Calculated properties

NiSi (Pnma), MnP-type structure, axes b < a < c, in uniaxial strain normal to (001), lateral lattice held by r²SCAN (remark: past the first instability in r2SCAN) → ΔV/V_0 at 12% tensile strain 12.0 %, ΔV/V_0 at 15% tensile strain 15.0 %, ΔV/V_0 at 18% tensile strain 18.0 %, ΔV/V_0 at 18.8% tensile strain 18.7 %, ΔV/V_0 at 19.5% tensile strain 19.5 %
tetragonal TiO2 (#141), anatase structure, in tension along [110], other stresses relaxed by r²SCAN (remark: past the first instability in r2SCAN) → ΔV/V_0 at 22.5% tensile strain 6.5 %, ΔV/V_0 at 25% tensile strain 7.6 %, ΔV/V_0 at 27.5% tensile strain 8.8 %, ΔV/V_0 at 30% tensile strain 10.2 %, ΔV/V_0 at 32.5% tensile strain 11.5 %, ΔV/V_0 at 35% tensile strain 13.0 %